DFT results

[harmonic transition-state theory on RPBE//rev-vdW-DF2] CCHCHCC(a) → CCHCHC(a) + C(a) on the iridium (100) surface: lg(k_fwd/s⁻¹) at 200 °C = -0.1, lg(k_fwd/s⁻¹) at 300 °C = 2.3, lg(k_fwd/s⁻¹) at 400 °C = 4.0, common logarithm of the rate constant of the back reaction in s⁻¹ per site, at 300 °C and unit coverages = -2.6
[harmonic transition-state theory on rev-vdW-DF2] elementary step Hf(NH)F2* → HfNF2* + H* at the Hf/N-terminated (100) surface of HfN (remark: this method missed its lab check on barriers; the barrier may be too low, as DFT didn't follow the whole path): lg(k_fwd/s⁻¹) at 200 °C = 2.0, lg(k_fwd/s⁻¹) at 300 °C = 3.7, lg(k_fwd/s⁻¹) at 400 °C = 5.0, common logarithm of the rate constant of the back reaction in s⁻¹ per site, at 300 °C and unit coverages = 5.1